Compound & Case & Theory & Remark & Segregation energy relative to a substitutional site in bulk Mo (negative = favorable segregation) [eV] \\
\hline
Pd at the Σ3 (112)[1-10] symmetric tilt grain boundary in bcc Mo & substituting for Mo 1.4 Å from the boundary plane, one solute atom per 0.73 nm² & DFT-r2SCAN & this method missed its lab check & -0.52 \\